compound, case, theory, remark, result
interstitial oxygen in amorphous indium gallium zinc oxide (In:Ga:Zn = 4:1:1), "at a site where it rests at charge 0 as a peroxide ion, with O bonded to Zn at 2.08 Å, In at 2.16 Å, and O bonded to In at 2.18 Å, In at 2.31 Å, Zn at 2.36 Å", r2SCAN, "a learned potential made the glass; not checked against measurements, and a related check on crystals missed; a single hole may be bound too weakly; one site in one model", (−/2−) charge transition level below the CBM 0.81 eV; (−/2−) charge transition level above the VBM 0.34 eV
oxygen interstitial (O_i) in amorphous In2O3, "where, in charge state 0, a peroxide bond joins an O with 2.16 and 2.22 Å bonds to In and an O with 2.11, 2.33 and 2.53 Å bonds to In", DD-PBE0, "a learned potential made the glass; not checked against measurements, and a related check on crystals missed; one site in one model", (0/2−) charge transition level below the CBM 0.96 eV; (0/2−) charge transition level above the VBM 1.70 eV